First-principles data

Within HSE06 hybrid DFT, the H_i–Nb_Zr pair in baddeleyite (zirconium(IV) oxide) is found to have a pair binding energy ((Nb_Zr-H_i)^{••} formed from Nb_Zr^{•} + H_i^{•}, positive = bound) of -0.11 eV, a pair binding energy ((Nb_Zr-H_i)^{•} formed from Nb_Zr^{×} + H_i^{•}, positive = bound) of 0.09 eV, a pair binding energy ((Nb_Zr-H_i)^{×} formed from Nb_Zr^{•} + H_i′, positive = bound) of 0.67 eV, a pair binding energy ((Nb_Zr-H_i)′ formed from Nb_Zr^{×} + H_i′, positive = bound) of 0.26 eV and a pair binding energy ((Nb_Zr-H_i)′′ formed from Nb_Zr′ + H_i′, positive = bound) of -0.07 eV. A Te_i center in Ba2CaTe3 [P-3m1, no. 164] was studied in r²SCAN+rVV10 with HSE06 band edges, where its zero-phonon transition energy for electron capture by the q = +1 defect equals 1.97 eV, its reorganization energy for electron capture by the q = +1 defect equals 0.28 eV, its avg. phonon energy (e⁻ capture at q = +1) equals 17 meV, its S (Huang–Rhys, lower bound) for e⁻ capture at q = +1 equals 17.1, its configuration-coordinate crossing-point barrier for electron capture by the +1 charge state equals 2.53 eV and its peak photon energy emitted if electron capture by the +1 charge state is radiative equals 1.69 eV. Y3Cu4Si4 [Immm, no. 71] was studied in r2SCAN meta-GGA, where its heat of formation equals -0.68 eV atom⁻¹. Within r2SCAN meta-GGA, the (11-22) surface of HoHSe [P-6m2] (ending in HoHSe over HoHSe) (remark: 4f levels left out) is found to have a scalar surface stress ½ Tr f (positive if tensile) of 0.5 N/m.